DFT results

- HfTiSi₆O₁₆ (C2, monoclinic): MACE-MPA-0 (machine-learned potential) GH 24.13 GPa, Young's modulus (Voigt–Reuss–Hill average) 50.33 GPa, ω_max(Γ) of the simulation cell 1142 cm^-1, mixing enthalpy with respect to C2 TiSi₃O₈ and C2 HfSi₃O₈ -0.845 meV atom⁻¹
- Cu₃Mg₂CdP₄ (P-42m, tetragonal): SevenNet-0 (machine-learned potential) GH 25.74 GPa, Young's modulus (Voigt–Reuss–Hill average) 69.83 GPa, ω_max(Γ) of the simulation cell 351.2 cm^-1, mixing enthalpy with respect to P-43m Cu₃Cd₃P₄ and P-43m Cu₃Mg₃P₄ 2.880 meV atom⁻¹
- Al₂NP (R3m, rhombohedral): PBE GH 54.84 GPa, Young's modulus (Voigt–Reuss–Hill average) 141.2 GPa, elastic stiffness constant C11 181.9 GPa, elastic stiffness constant C12 72.38 GPa, elastic stiffness constant C13 57.49 GPa
- cubic antiperovskite Ca₃SiO: LDA (remark: doubtful) GH 57.07 GPa, Young's modulus (Voigt–Reuss–Hill average) 135.6 GPa, elastic stiffness constant C11 151.8 GPa, elastic stiffness constant C12 32.55 GPa, elastic stiffness constant C44 55.41 GPa, Poisson's ratio from the Hill-averaged bulk and shear moduli 0.188
- Pt6SiGe2 (P-6): PET-OMAD-S (machine-learned potential) GH 34.18 GPa, Young's modulus (Voigt–Reuss–Hill average) 97.15 GPa, ω_max(Γ) of the simulation cell 362.7 cm^-1, Poisson's ratio from the Hill-averaged bulk and shear moduli 0.421, longitudinal acoustic velocity (polycrystalline average) 3.888 km s⁻¹, S-wave velocity of the polycrystalline material 1.434 km s⁻¹
- Sc₂Al₃InN₆ (C2/m, monoclinic): PET-MAD-S 1.6 (machine-learned potential) GH 165.8 GPa, Young's modulus (Voigt–Reuss–Hill average) 397.2 GPa, ω_max(Γ) of the simulation cell 725.6 cm^-1, Poisson's ratio from the Hill-averaged bulk and shear moduli 0.198, longitudinal acoustic velocity (polycrystalline average) 9.359 km s⁻¹, S-wave velocity of the polycrystalline material 5.745 km s⁻¹
- Al₂Ga₂PAs₂Sb (P2, monoclinic): PET-OMat-S (machine-learned potential) GH 37.19 GPa, Young's modulus (Voigt–Reuss–Hill average) 92.71 GPa, ω_max(Γ) of the simulation cell 374.4 cm^-1, mixing enthalpy with respect to P-42m Ga₄PAs₂Sb and P-42m Al₄PAs₂Sb 0.872 meV atom⁻¹, Poisson's ratio from the Hill-averaged bulk and shear moduli 0.246, Vickers hardness HV from an empirical formula 5.616 GPa
- ScNbC₂ (R-3m, rhombohedral): SevenNet-l3i5 (machine-learned potential) GH 148.9 GPa, Young's modulus (Voigt–Reuss–Hill average) 359.8 GPa, elastic stiffness constant C11 410.1 GPa, elastic stiffness constant C12 101.7 GPa, elastic stiffness constant C13 107.6 GPa, elastic stiffness constant C33 397.6 GPa
- Mg₃CdH₆F₂ (Amm2, orthorhombic): SevenNet-0 (machine-learned potential) GH 24.07 GPa, Young's modulus (Voigt–Reuss–Hill average) 59.23 GPa, ω_max(Γ) of the simulation cell 1481 cm^-1, mixing enthalpy with respect to Cmmm Mg₃CdF₈ and Cmmm Mg₃CdH₈ 47.76 meV atom⁻¹, Poisson's ratio from the Hill-averaged bulk and shear moduli 0.230, longitudinal acoustic velocity (polycrystalline average) 4.963 km s⁻¹
- BiSbTe3 (P2/m): PET-OMat-S+D3(BJ) (machine-learned potential) GH 16.43 GPa, Young's modulus (Voigt–Reuss–Hill average) 42.78 GPa, Poisson's ratio from the Hill-averaged bulk and shear moduli 0.302
- Zr₂ScN₃ (Immm, orthorhombic): PET-OMat-S (machine-learned potential) GH 150.1 GPa, Young's modulus (Voigt–Reuss–Hill average) 367.5 GPa, ω_max(Γ) of the simulation cell 506.2 cm^-1, mixing enthalpy with respect to Fm-3m ZrN and Fm-3m ScN -34.16 meV atom⁻¹, Poisson's ratio from the Hill-averaged bulk and shear moduli 0.225, longitudinal acoustic velocity (polycrystalline average) 8.216 km s⁻¹
- zinc-blende gallium antimonide (F-43m, cubic): PBEsol (remark: doubtful: the k-mesh, or the interpolation on it, may be too coarse) GH 20.93 GPa, Young's modulus (Voigt–Reuss–Hill average) 54.22 GPa, elastic stiffness constant C44 21.93 GPa, S-wave velocity of the polycrystalline material 1.939 km s⁻¹, θD from elastic constants 210.8 K [expt.: shear modulus = 35.4 GPa (zincblende, isotropic polycrystal average), Young's modulus = 85 GPa (polycrystal, 298 K), C44 = 43.2 GPa (zinc blende, 300 K), transverse speed of sound = 2.52 km/s, Debye temperature = 269 K (zincblende, calorimetric, low-temperature limit)]
- AlIn3P2O10 (P1): SevenNet-l3i5+D3(BJ) (machine-learned potential) GH 39.28 GPa, Young's modulus (Voigt–Reuss–Hill average) 98.09 GPa, ω_max(Γ) of the simulation cell 1053 cm^-1, Poisson's ratio from the Hill-averaged bulk and shear moduli 0.249, longitudinal acoustic velocity (polycrystalline average) 4.908 km s⁻¹, S-wave velocity of the polycrystalline material 2.838 km s⁻¹
- Ti₂CuAl (Cmmm, orthorhombic): MACE-MPA-0 (machine-learned potential) GH 52.14 GPa, Young's modulus (Voigt–Reuss–Hill average) 136.1 GPa, Poisson's ratio from the Hill-averaged bulk and shear moduli 0.305
- Mg₂CdZnS₂O₂ (Pm, monoclinic): MACE-MPA-0 (machine-learned potential) GH 26.99 GPa, Young's modulus (Voigt–Reuss–Hill average) 71.96 GPa, ω_max(Γ) of the simulation cell 515.4 cm^-1, mixing enthalpy with respect to Pm Mg₂CdZnO₄ and Pm Mg₂CdZnS₄ 38.91 meV atom⁻¹, Poisson's ratio from the Hill-averaged bulk and shear moduli 0.333, longitudinal acoustic velocity (polycrystalline average) 5.345 km s⁻¹
- RuIr₃O₈ (C2/m, monoclinic): MACE-MPA-0 (machine-learned potential) GH 83.75 GPa, Young's modulus (Voigt–Reuss–Hill average) 226.4 GPa, Poisson's ratio from the Hill-averaged bulk and shear moduli 0.352